* pair of bare Pt(111) and, as its reference, amorphous SiO2 with 4.1 OH/nm², initial uptake of HfCl4 after the inhibitor bis(dimethylamino)dimethylsilane (100 Pa; a full layer wherever it stays), partial pressure of the precursor: 10 Pa: transition-state theory on optB88-vdW//r²SCAN+rVV10 (no better than guessing on published processes) (remark: r2SCAN+rVV10 missed its lab check on sticking probabilities; first steps on ideal surfaces, not a film's selectivity; one patch of a glass that a learned potential made; the slab has a lower form; this approach missed its lab check on selectivity; uptake on Pt(111) may be too high; uptake on SiO2 is rough) log10(R_Pt(111)/R_SiO2) for uptake at 150 °C 0.0, log10(R_Pt(111)/R_SiO2) for uptake at 250 °C 0.4, log10(R_Pt(111)/R_SiO2) for uptake at 350 °C 0.9